First-principles data

r2SCAN+rVV10 run on otherwise adsorbate-free β2(2×4) GaAs(001), reaction C(CH3)3* → H* + CH2C(CH3)2(g) (β-hydride elimination; the group's β H atom goes to the As atom that bore the alkyl) at the two atoms of one dimer (As-C(CH3)3 and bare As), top-layer dimer, 2.55 nm² cell (remark: other bonds change too; the surface rearranged as it relaxed) finished: zero-point correction to the reaction energy (to the separated products) = -0.19 eV
r2SCAN+rVV10 run on otherwise H-passivated Ge(001)-2×1 surface, reaction SiH2CH3* + H* → SiH2* + CH4(g) (elimination from an adsorbed fragment; the group's CH3 leaves with the other site's H) at the two atoms of one dimer (Ge-SiH2CH3 and Ge-H), surface cell area 2.56 nm² (remark: the path's product lies well above the lowest) finished: zero-point correction to the reaction energy (to the separated products) = 0.00 eV
r2SCAN+rVV10 run on (2×2) N-adatom reconstruction of InN(0001) (otherwise H-covered), reaction CH3* + H* → CH4(g) (recombinative desorption) at an adatom and the nearest rest atom (N-CH3 and In-H), surface cell area 1.30 nm² (remark: a structure isn't fully relaxed) finished: zero-point correction to the reaction energy (to the separated products) = 0.00 eV
r2SCAN+rVV10 run on otherwise H-terminated 3C-SiC(001)-(2×1) surface, reaction AlCl3(g) → AlCl2* + Cl* (dissociative adsorption) at the two atoms of one dimer (bare Si and bare Si), surface cell area 1.52 nm² finished: zero-point correction to the reaction energy (from the separated reactants to the product) = 0.06 eV